Computed values

B5 Ga1 N5 P1 in Cm by r2SCAN+D3(BJ) (remark: doubtful: it includes the strain energy of another functional's geometry) => formation energy -0.99 eV/atom
Bi1 Ca1 I1 in Fmmm by PBE => formation energy -0.86 eV/atom
HfZr2Ti2N5 in R3m, +0.75% biaxial strain in the (0001) plane by vdW-DF-cx => density of states within about 0.2 eV of the Fermi level 0.384 states/eV per atom
Ce1 O1 Se1 in F-43m by r2SCAN+D3(BJ) => hole mass (harmonic mean over directions) 1.218 m_e, elastic constant C11 156.7 GPa, elastic constant C12 65.42 GPa, elastic constant C44 -628.3 GPa